Computed values

When silicon on the gallium site in Sc3ZnGa2 (space group #123) (1 in 8) is calculated with HSE06, the average DOS within approximately ±0.4 eV of the Fermi level is 0.396 states/eV per atom. When Pd substituting for Co in B2 CoGa (space group Pm-3m) (1 in 16) is calculated with MS-PBEl, the average DOS within approximately ±0.4 eV of the Fermi level is 0.475 states/eV per atom, the spin polarisation near the Fermi level is 24.70 %, the net μ_spin per cell is 7.912 μB and the highest spin magnetic moment among all atomic sites is 0.745 μB. When La3Mo2WN6 (space group #12) is calculated with r2SCAN, the average DOS within approximately ±0.4 eV of the Fermi level is 0.323 states/eV per atom, the arithmetic mean of the Voigt and Reuss shear moduli is 119.5 GPa, the Hill Young's modulus E_H is 296.8 GPa, the excess enthalpy over a mechanical mixture of P4/mmm LaMoN2 and P4/mmm LaWN2 is -4.798 meV/atom, the Poisson's ratio (Voigt–Reuss–Hill average) is 0.242 and the aggregate compressional wave velocity V_P is 6.461 km/s. We ran HSE06+D3(BJ) on arsenic on the tellurium site in CdI2-type hafnium ditelluride (1 in 18) and found that its average DOS within approximately ±0.4 eV of the Fermi level is 0.150 states/eV per atom. When Y2PdAs2 (space group P63mc) is calculated with r2SCAN, the average DOS within approximately ±0.4 eV of the Fermi level is 0.193 states/eV per atom. When a neutral tin-on-palladium antisite in YPd2Sn (space group #194) (32-atom cell) is calculated with r2SCAN, the average DOS within approximately ±0.4 eV of the Fermi level is 0.458 states/eV per atom. When chlorine on the selenium site in PtBi2Se (space group #166) (1 in 7) is calculated with vdW-DF3-opt2, the average DOS within approximately ±0.4 eV of the Fermi level is 0.490 states/eV per atom. We ran LDA on CaNi4AsP2 (space group #123) and found that its average DOS within approximately ±0.4 eV of the Fermi level is 0.648 states/eV per atom. We ran r2SCAN on Zr substituting for Ta in TiTaNbRu3 (space group P4mm) (1 in 4) and found that its average DOS within approximately ±0.4 eV of the Fermi level is 0.732 states/eV per atom. When platinum on the nickel site in NiIn2Te4 (space group #82) (1 in 5) is calculated with HSE06, the average DOS within approximately ±0.4 eV of the Fermi level is 0.335 states/eV per atom. We ran HSE06 on tantalum on the niobium site (7-fold site) in Nb3B4 (space group #12) (1 in 15) and found that its average DOS within approximately ±0.4 eV of the Fermi level is 0.248 states/eV per atom. When V7Al (space group R-3m) is calculated with vdW-DF3-opt1, the average DOS within approximately ±0.4 eV of the Fermi level is 1.344 states/eV per atom.